Computed values

CdSnS2 (space group R3m), isolated sheet, number of layers: 2 | rev-vdW-DF2 (remark: doubtful) | CBM depth below vacuum: 5.76 eV